Q: What does r2SCAN give for the (110) surface of Ca3Zr2O7 in Cmcm (ending in Ca over ZrO4)?
A: The filled surface states above valence top is 0.41 eV, the empty surface states below conduction bottom is 0.43 eV and the tensile surface stress averaged over directions is 0.3 N/m.

Q: What does r2SCAN give for Al on Ga's site next to interstitial Li in wurtzite GaN in P63mc?
A: The binding energy (positive if they attract) (Al_Ga(0) + Li_i(+1) → Al_Ga–Li_i(+1)) is 0.00 eV.

Task: estimate the r2SCAN+rVV10 result for a random alloy of Pb0.5Y0.5Te in Fm-3m (remark: The cell didn't keep the structure that is given, since its atoms moved up to 2.0 Å from their sites, so its values are those of a distorted form).
Answer: mixing energy -2.5 meV/atom, interaction parameter -0.020 eV per shared site, density 6.76 g/cm³ and volume above Vegard's law 7.9 %

Task: estimate the r2SCAN with HSE06 band edges result for a Cl-for-O substitution (Cl_O) in tetragonal YVO4 in No. 141 (remark: further charges may be stable).
Answer: transition level above valence band (+1/0) 3.25 eV and transition level below conduction band (+1/0) 1.24 eV

Task: estimate the HSE06 result for the random-alloy phase of Lu2Ru0.25Sn1.75O7 in No. 227.
Answer: theoretical band gap 2.65 eV

Task: estimate the r2SCAN with HSE06 band edges result for Sb on Al's site in wurtzite AlN in P63mc.
Answer: transition level above valence band (+2/+1) 3.20 eV, transition level below conduction band (+2/+1) 2.40 eV, transition level above valence band (+1/0) 3.35 eV, transition level below conduction band (+1/0) 2.24 eV, transition level above valence band (0/-1) 4.83 eV and transition level below conduction band (0/-1) 0.77 eV

Q: What does r2SCAN give for the (101) surface of TaNbSi2As2 in P4mm (ending in half a plane of As over Si and, on the other side, ending in half a plane of As over As)?
A: The mean surface energy is 1.97 J/m² and the mean tensile surface stress averaged over directions is 2.4 N/m.

Task: estimate the r2SCAN+rVV10 result for rhombohedral NpBr2F in No. 160.
Answer: net moment 1.00 μB per atom

Task: estimate the r2SCAN+rVV10 result for tetragonal LiReO2F4 in No. 113.
Answer: exfoliation energy 18.8 meV/Å², exfoliation energy 25 meV/atom and layer ionisation energy 9.44 eV

Q: What does HSE06 give for an Al-for-Si substitution (Al_Si) in tetragonal Cu2BeSiSe4 in No. 121?
A: The transition level above valence band (0/-1) is 0.08 eV and the transition level below conduction band (0/-1) is 1.62 eV.

Task: estimate the HSE06 result for the (0 1 0) surface plane of monoclinic Pb2ZrTiO6 in No. 8 (a half-occupied layer of O termination above Pb2ZrTiO2, from the bulk band edges).
Answer: electron affinity 2.93 eV

Q: What does r2SCAN give for the (01-12) surface plane of rhombohedral CoGa4 in No. 166 (2 Ga termination above Co)?
A: The work function is 4.24 eV.